Computed values

Formula; System; Method; Remark; C_Q(¹⁷O) [MHz]
amorphous InGaZnO4 (cooled at 3 K/ps); "O atom (bonded to 1 In, 1 Ga and 1 Zn; 2.86 Å from the defect) at an O vacancy (charge 0; the missing O was bonded to 3 In; nearest metals In at 1.9 Å, In at 2.0 Å, In at 2.1 Å, Zn at 2.9 Å and Ga at 3.4 Å)"; LAK on r²SCAN geometries; "such values missed their lab check; a learned potential made the glass"; 4.40